At the LDA level, MgSnS₂ (space group P4mm, no. 99) shows a formation energy from the elements of -0.83 eV per atom. At the PBE+U level, Li4V5Cr3O16 (space group Cm) shows a formation energy from the elements of -2.46 eV per atom. At the r²SCAN level, TaW₃S₈ (space group P6̄m2, no. 187) (remark: doubtful: it includes the strain energy of another functional's geometry) shows a formation energy from the elements of -0.97 eV per atom. At the GGA-PBEsol level, CuSnO₃ (space group R3̄, no. 148) (remark: not the ground state; doubtful: it includes the strain energy of another functional's geometry) shows a formation energy from the elements of -1.17 eV per atom. According to LDA, MnZnTe₂ (space group R3m, no. 160) (remark: not the ground state) has a formation energy from the elements of 0.00 eV per atom. At the LDA level, MoSnHfSe₆ (space group P3m1, no. 156) (remark: doubtful: it includes the strain energy of another functional's geometry) shows a formation energy from the elements of -0.63 eV per atom. At the SevenNet-l3i5 (machine-learned potential) level, Mg₂TiZrO₆ (space group P4/mcc, no. 124) shows a formation energy from the elements of -2.66 eV per atom. According to PET-OMat-S (machine-learned potential), ZrCrN₂ (space group P3̄m1, no. 164) (remark: not the ground state) has a formation energy from the elements of -0.89 eV per atom. According to GGA-PBEsol, CrTiRu₂O₈ (space group P2/m, no. 10) (remark: doubtful) has a formation energy from the elements of -1.77 eV per atom. At the optB86b-vdW level, Fe3Co3Pb2C2 (space group Pmmm) (remark: doubtful: it includes the strain energy of another functional's geometry) shows a formation energy from the elements of 0.22 eV per atom. At the LDA level, CuInAg (space group I4mm, no. 107) shows a formation energy from the elements of 0.02 eV per atom. At the PET-MAD-S 1.6 (machine-learned potential) level, GaIn2As3 (space group Cmcm) (remark: doubtful: it relaxed to a cell whose proportions differ from the given one's by over 8%) shows a formation energy from the elements of -0.09 eV per atom.